{"compound": "Bi4Te5S", "space_group": "C2/m", "method": "r2SCAN+rVV10", "formation energy [eV per atom]": -0.29}
{"compound": "HfHgF6", "space_group": "R-3", "method": "r²SCAN", "formation energy [eV per atom]": -3.11}
{"compound": "AgPd2Se3", "space_group": "P-3m1", "method": "r2SCAN+rVV10", "formation energy [eV per atom]": -0.31}
{"compound": "SnY2Te", "space_group": "I4_1/amd", "method": "r2SCAN+rVV10", "formation energy [eV per atom]": -1.30}
{"compound": "CaAg2S2", "space_group": "P-3m1", "method": "r²SCAN", "formation energy [eV per atom]": -1.04}
{"compound": "Hf2PSe2", "space_group": "R-3m", "method": "r2SCAN+rVV10", "formation energy [eV per atom]": -1.50}
{"compound": "Al7CuSr2", "space_group": "P4mm", "method": "r2SCAN+rVV10", "formation energy [eV per atom]": -0.29}
{"compound": "VTlCl3", "space_group": "P6_3/mmc", "method": "r2SCAN+rVV10", "formation energy [eV per atom]": -1.58}
{"compound": "ZnHf3C2", "space_group": "P6_3/mmc", "method": "r2SCAN+rVV10", "formation energy [eV per atom]": -0.81}
{"compound": "Bi12CaSr7O38", "space_group": "R3", "method": "r2SCANh", "formation energy [eV per atom]": -1.54}
{"compound": "Bi3ScBa3", "space_group": "Cmce", "method": "HSEsol", "formation energy [eV per atom]": -1.07}
{"compound": "Sc2AgTe", "space_group": "Cmcm", "method": "r²SCAN", "formation energy [eV per atom]": -0.73}